First-principles data

Compound, System, Functional, Remark, Result
"m-HfO2 (010) slab in vacuum (P21/c, 6 cation layers)", 1 added O (peroxo) per side per 26 Å² cell, r2SCAN+rVV10, not checked against measurements; the k-mesh can miss a band edge, depth of the bulk conduction band minimum below the mean vacuum level of the two faces 3.61 eV
freestanding (100)-oriented tetragonal ZrO2 (P42/nmc) thin film with a thickness of 8 cation layers, "top and bottom surfaces each with 1 NH3 added per 37 Å², Miller indices of the 3.6 × 3.6 × 5.2 Å cell", r2SCAN+rVV10, not checked against measurements; it may have no barrier to the lower form; sensitive to the arrangement of H; only metastable; the k-mesh can miss a band edge, E_EA from the bulk CB edge on the high-vacuum-level side of the film 2.75 eV; electron affinity measured from the bulk E_C to the lower of the two surface vacuum levels 1.81 eV
"m-Hf0.5Zr0.5O2 (110) slab in vacuum (P21/c, 8 cation layers)", "Hf and Zr ordered on alternate planes, bare 1×2 slab", one-shot HSE06 on r2SCAN+rVV10 orbitals and geometries, not checked against measurements; the k-mesh can miss a band edge, E_EA from the bulk CB edge on the high-vacuum-level side of the film 1.38 eV; electron affinity measured from the bulk E_C to the lower of the two surface vacuum levels 1.34 eV